Computed values

Compound  Symmetry  Theory  Result
Ba2Ca2Zn  I4/mmm  r²SCAN  free-carrier plasma energy without interband screening 2.90 eV; smallest principal Drude plasma energy ħω_p 1.99 eV; lowest plasmon energy 7.81 eV; plasmonic quality factor −ε_1/ε_2 at 633 nm 1.1; solar absorptance at zero transmittance 38 %; daylight transmittance of a 10 nm film 55 %
Sc₄Pd₅Cu  P4/mmm, #123  r²SCAN  average Sc Bader charge 1.60 e; average Pd Bader charge -1.29 e; average Cu Bader charge 0.05 e
Bi₃GaO₆  P2₁/c, #14  r²SCAN  electron density-of-states effective mass 2.9 m0; CB effective density of states at 300 K 1.2e+20 per cm³; energy separation to the next conduction band 0.00 eV; effective hole mass 3.0 m0; hole DOS effective mass 9.7 m0; N_v at 300 K 7.6e+20 per cm³
V₆Si₅  Ibam, #72  r²SCAN  average V Bader charge 0.85 e; average Si Bader charge -1.02 e